Calculated properties

compound & space group & case & functional & remark & calculated band gap [eV] & measured \\
\hline
Hf₂S₂SeTe & P3m1 & - & HSE06+D3(BJ) & - & 0.0 & - \\
Cl₂HK₃ & P3̄m1 & - & M05 & - & 5.6 & - \\
As₄Ge₄NbTaTi₂ & I4mm & - & DFT-HSE06 & - & 0.0 & - \\
oP10-chromium tetraboride & - & - & DFT-HSE06 & - & 0.0 & - \\
AgBaSSe₂Y & Cmcm & - & TASK & - & 2.3 & - \\
SSeTeZn₃ & Cm & [001], [010] shear strain component = +3.38% & MVS & - & 2.4 & - \\
GeO₄Pb₃ & I4mm & - & DFT-r2SCAN & - & 1.4 & - \\
Al₂Bi₃Ga₃Sb₂ & C2 & +2.4% (001) biaxial strain & DFT-PBEsol & - & 0.0 & - \\
Mg₄O₅Zn & I4/m & - & rSCAN & - & 4.1 & - \\
C₂GeSi₅ & Pmm2 & +1.2% [100] uniaxial strain & DFT-HSE06 & doubtful & 0.3 & - \\
LiGaSe2 & P-4m2 & - & DFT-HSE06 & - & 2.3 & LiGaSe2 (Pna21): band gap = 3.34 eV (single crystal, 298 K) \\
HfPd3Zn2 & P4/mmm & - & DFT-PBEsol & - & 0.0 & - \\
Rb3Al2GaBi3H3 & R3 & +1% uniaxial strain along [1-100] & GW (G₀W₀@r2SCAN) & - & 1.0 & - \\
dibismuth tritelluride & R3̄c & - & PBEsol+D3(BJ) & - & 0.3 & Bi2Te3 (trigonal, R-3m): band gap = 0.13 eV \\
AlCu₂PdPt₂Ti₃ & Amm2 & - & DFT-HSE06 & - & 0.0 & - \\
La₂SeSn & P4/mmm & - & DFT-HSE06 & - & 0.0 & - \\
BIn₂Ir₂ & C2/m & - & HSE12s+SOC & - & 0.0 & - \\
AlLu₂O₆Y & R3̄ & - & DFT-HSE06 & - & 5.7 & - \\
Hf₂S₃ & R3̄m & - & r2SCAN+rVV10+SOC & - & 0.0 & - \\
ZnTl2SnAs4 & I-42m & on the lattice of ZnTl2SnP4 & DFT (LDA) & - & 0.0 & - \\
CGeV₂ MAX phase & - & external pressure of 6 GPa & DFT-PBEsol & - & 0.0 & CGeV2 (MAX phase, P63/mmc) at ambient pressure: band gap = 0 eV (a metal, no gap) \\
Ag₃Zr₂ & P4/nmm & (100) in-plane biaxial strain of +2%, no out-of-plane cell relaxation & DFT-PBEsol & - & 0.0 & - \\
CdSSe₅Zn₅ & Cm & [001], [010] shear strain component = +3.6% & DFT-HSE06 & - & 2.4 & - \\
Ag₂Cl₆PbSr & R3̄ & - & MN12-SX & - & 4.6 & - \\